DFT results

With hybrid DFT (HSE06), we obtain for interstitial hydrogen near the interface between SiO₂ and Si(111) (9.0 Å into the Si from interface 2, bonded to 2 Si at charge +1, bonded to 1 Si at charge -1) (remark: one site in one model) a distance from the H atom to its nearest bonded neighbor, Si, in the 0 charge state of 1.615 angstrom and a highest Hirshfeld atomic spin density, on Si, q = 0 of 0.21 Bohr magnetons.